First-principles data

Within RPBE, Sc-site Ti at the commensurate Al3Sc(111)/TaN(0001) heterointerface, with TaN in the WC structure type and Ta-terminated (one solute atom per 0.87 nm², matched at 1:4 surface cells, rotated by 0°, TaN strained by -1.6% and -1.6%) (remark: not checked against measurements; an idealized interface, with no sites tried inside the TaN) is found to have an energy change on moving the solute from a substitutional site in bulk Al3Sc to the most stable segregation site of -0.31 eV.

Within RPBE+D4, Co substituting for Al at the coincidence interface of Al3Sc(111) with two sheets of graphene (one solute atom per 0.87 nm², matched at 3:16 surface cells, rotated by 30°, graphene strained by 1.8% and 1.8%) (remark: not checked against measurements; an idealized interface, with no sites tried inside the graphene) is found to have an energy change on moving the solute from a substitutional site in bulk Al3Sc to the most stable segregation site of 0.48 eV.

substitutional Ru on the Al sublattice at the Al3Sc(111)/N-terminated wurtzite AlN(000-1) coincidence interface (substituting on the most open Al site, one solute atom per 1.16 nm², matched at 4:13 surface cells, rotated by 13.9°, AlN strained by 3.2% and 3.2%) was studied in DFT-r2SCAN (remark: not checked against measurements; an idealized interface, with no sites tried inside the AlN), where its E_seg vs. substitutional solute in bulk Al3Sc (E_seg < 0: segregation favored) equals 0.09 eV.

copper substituted for scandium at the coincidence-site-lattice (CSL) interface of Al3Sc(111) and Ti(0001) (one solute atom per 0.87 nm², matched at 1:4 surface cells, rotated by 0°, Ti strained by -1.6% and -1.6%) was studied in RPBE (remark: not checked against measurements; an idealized interface, with no sites tried inside the Ti), where its energy change on moving the solute from a substitutional site in bulk Al3Sc to the most stable segregation site equals -1.03 eV.

tungsten substituted for aluminum at the coincidence-site-lattice (CSL) interface of Al3Sc(111) and Ru(0001) (one solute atom per 0.87 nm², matched at 3:13 surface cells, rotated by 16.1°, Ru strained by 2.7% and 2.7%) was studied in DFT-r2SCAN (remark: not checked against measurements; an idealized interface, with no sites tried inside the Ru), where its energy change on moving the solute from a substitutional site in bulk Al3Sc to the most stable segregation site equals -0.18 eV.